Computed values

SevenNet-0 (machine-learned potential) predicts that argyrodite-type Li6PS5Cl has a mean atomic volume of 20.9 Å³/atom.

GGA-PBEsol predicts that orthorhombic La2NiCuSi4 [Amm2, orthorhombic] has a mean atomic volume of 17.8 Å³/atom.